| compound | case | method | remark | quadrupole coupling C_Q of ¹⁷O [MHz] |
|---|---|---|---|---|
| amorphous InGaZnO4 (cooled at 3 K/ps) | O atom (bonded to 1 In and 2 Ga; 2.59 Å from the defect) at an O vacancy holding one H (charge -1; as H on metal; the missing O was bonded to 2 Ga and 2 Zn; nearest metals Zn at 1.3 Å, Zn at 1.6 Å, Ga at 2.3 Å, In at 2.8 Å and Ga at 3.2 Å) | HSE06 on r²SCAN geometries | such values missed their lab check; a learned potential made the glass; it may ionize in a larger cell; metals trap two of the electrons, and in HSE06 such forms are almost never as stable as charge +1 | 5.17 |